DFT results

a-Al2O3 with an OH site density of 7.2 sites/nm², reaction O-H* + SiH4 → O-SiH3* + H2, A = 1.11 nm² per cell by r2SCAN+rVV10 (remark: this method missed its lab check on barriers; a higher saddle may lie on the way; an unconfirmed saddle; one patch of a glass that a learned potential made; other bonds change too; the slab has a lower form) → E_TS relative to the separated reactants 0.34 eV
amorphous Si3N4 with areal densities of 4.3 × 10¹⁴ NH2/cm² and 4.3 × 10¹⁴ NH/cm², surface N atom (bonded to 3 Si; 3.7 Å below the adsorbate-free surface's top heavy atom) beside intact adsorbed Zr(NMe2)4, coverage 0.86 × 10¹⁴ cm⁻² by HSE06 ΔSCF on r2SCAN+rVV10 geometries (remark: its lab check passed, but had no case like this; one small patch, and a learned potential made the glass; the surface is metastable, as it has a lower form; partly dissociated, with a bond stretched by over 18%; a bond of the surface opens) → binding energy E_b of the nitrogen 1s level with respect to the vacuum level of the surface without adsorbates (calibrated to one measured line) 401.29 eV, N 1s binding energy shift relative to the substrate peak 0.22 eV
transition state for the gas-phase protolysis reaction SiBr4 + HCOOH → SiBr3OCHO + HBr, along the singlet reaction coordinate by ωB97X-D3(BJ) → imaginary-mode wavenumber (magnitude) 159 1/cm, total Hirshfeld charge of the reactant 1 fragment -0.21 e
ferroelectric lithium niobate (R3c), Mo-for-Nb substitution by DFT-r2SCAN (remark: the spin is unsure) → local magnetic moment on the Mo atom in charge state -2, within its PAW sphere 2.07 μB